DFT results

With r²SCAN, we obtain for ordered Ta$_{0.25}$Nb$_{0.75}$W$_{0.5}$Mo$_{1.5}$ (Immm, no. 71) an average DOS within approximately ±0.4 eV of the Fermi level of 0.492 states/eV per atom.

With PBEsol, we obtain for MnS$_2$Te$_2$Zn$_3$ (R$\bar{3}$m, no. 166) a ΔH$_f$ of -0.27 eV/atom.

Calculations on ordered CoPTe$_{0.625}$Se$_{0.375}$ (P1, no. 1) (-2% equibiaxial strain in (001)) with HSE06 yield a CBM effective mass of 1.08 m_0.

With PBEsol, we obtain for In$_2$O$_6$Sr$_3$ (I4/mmm, no. 139) (-1.5% equibiaxial strain in (001)) a directional harmonic mean hole mass ⟨1/m$_h$*⟩⁻¹ of 0.892 m_0, an E(ε) − E(0) of 5.593 meV per atom and an average in-plane normal stress (+ tensile, − compressive) of -3.711 GPa.

Calculations on GePb$_3$Se$_4$ (I4/mmm, no. 139) with vdW-DF-cx (remark: doubtful: it includes the strain energy of another functional's geometry) yield a ΔH$_f$ of -0.51 eV/atom.

With r2SCAN+SOC, we obtain for PuTl$_3$ (Pm$\bar{3}$m, no. 221) (+4.5% equibiaxial strain in (111)) an average DOS within approximately ±0.4 eV of the Fermi level of 1.220 states/eV per atom, a largest on-site spin moment of 5.396 μ_B and a maximum on-site orbital magnetic moment (absolute value) of 2.183 μ_B.

Calculations on ordered Mg$_{0.5}$Zn$_{0.5}$Se (R3m, no. 160) (+2.4% equibiaxial strain in (10$\bar{1}$0)) with r²SCAN yield a volume of 25.1 Å³ per atom.

Calculations on Hf2ZrCrN4 (Pmmm) with PBEsol yield an average DOS within approximately ±0.2 eV of the Fermi level of 0.379 states/eV per atom, a spin polarization near the Fermi level of 6.43 %, a Hill shear modulus of 156.2 GPa, a VRH-averaged elastic modulus E of 391.6 GPa, a largest on-site spin moment of 2.279 μ_B and a Hill-averaged Poisson ratio of 0.254.

Calculations on CCr$_2$GeLaSi (P4mm, no. 99) with WC yield a net magnetization of 0.38 μ_B/atom.

Calculations on HfS$_4$Se$_2$Sn$_2$ (P$\bar{3}$m1, no. 164) with TASK yield a calculated band gap E$_g$ of 1.56 eV.

With HSE06, we obtain for Hg4STe3 (P-43m) (-1.5% biaxial strain in the (001) plane) a calculated band gap E$_g$ of 0.00 eV.

With r²SCAN, we obtain for IrCu4Al5 (P4/mmm) a ΔH$_f$ of -0.36 eV/atom.

With LDA, we obtain for Co$_2$Cu$_7$ (P$\bar{3}$1m, no. 162) (at the lattice parameters of Co$_2$Pt$_7$) an average DOS within approximately ±0.2 eV of the Fermi level of 0.708 states/eV per atom, a spin polarization near the Fermi level of -50.86 % and a largest on-site spin moment of 1.779 μ_B.

With M11, we obtain for GeN$_4$Sc$_2$Zn (I$\bar{4}$2m, no. 121) (at the lattice parameters of ZnGa$_2$GeN$_4$) a calculated band gap E$_g$ of 8.88 eV.

With PBEsol, we obtain for FSSm (P4/nmm, no. 129) a net magnetization of 1.67 μ_B/atom.

Calculations on B$_2$Fe$_2$N$_3$Y$_3$ (I4/mmm, no. 139) (AFM, alternating (101) planes) with PBEsol yield a net magnetization of 0.00 μ_B/atom.